Calculated properties

- B2 CoFe [Pm-3m], (110) surface, 9.9 Å film: DFT (PBE) work function 4.6 eV
- indium monoantimonide-I(110) surface, slab thickness = 9.4 Å: TPSS (remark: doubtful: it includes the strain energy of another functional's geometry) surface energy 0.3 J/m2
- FeB-type hafnium monosilicide(100) surface, slab thickness = 10.2 Å: SevenNet-l3i5 (machine-learned potential) surface energy 2.2 J/m2
- Ca3BN3(110) surface [P4/mmm, #123], slab thickness = 10.0 Å: DFT (PBEsol) surface energy 0.7 J/m2
- PbSb2O6-type calcium metaantimonate(11-20) surface, slab thickness = 5.3 Å: revTPSS electron affinity 5.2 eV
- ScZr3Si4 [Imm2]: DFT (PBE) volume 18 Å³/atom
- intermetallic CoCuAl2(110) surface [P4/mmm, #123], slab thickness = 10.1 Å: r2SCAN meta-GGA (remark: doubtful) surface energy 1.7 J/m2
- scandium aluminum nitride (Sc2AlN3) [C2/m, #12]: LAK hole mass (harmonic mean over directions) 0.428 m_e
- Cr3GeN [P-421m], (100) surface, 10.6 Å film: DFT (PBE) (remark: doubtful) mean distance to the nearest neighbour 2.008 Å, distance between the film's outermost nuclei 9.249 Å, shortest distance between two atoms 1.802 Å
- In4AlPAs4(11-20) surface [R3m, #160], slab thickness = 4.3 Å: DFT (PBE) ionization energy 5.3 eV
- Cd6S3Te2Se [P31m, #157], arsenic substitutional on sulfur (AsS), substituted fraction x = 1/9: DFT (PBE) calculated widest gap near the Fermi level 0.377 eV, calculated gap between filled and empty levels 0.000 eV
- NbMoCN [P3m1], O substituting for C, 1 in 9: DFT (PBEsol) density of states within about 0.4 eV of the Fermi level 0.305 states/eV per atom